Nd-doped polar orthorhombic ZrO2 (Pca2₁) with Nd on 6.25% of cation sites and charge-compensating vacancies on 1.56% of O sites, in-plane lattice fixed to the polar phase's (111) plane at -2% biaxial strain, most stable orientation of this phase, one Zr30Nd2O63 special quasirandom structure by r²SCAN+rVV10 → mean Bader net atomic charge on neodymium 2.21 e, mean Bader net atomic charge on zirconium 2.68 e, mean Bader net atomic charge on oxygen -1.35 e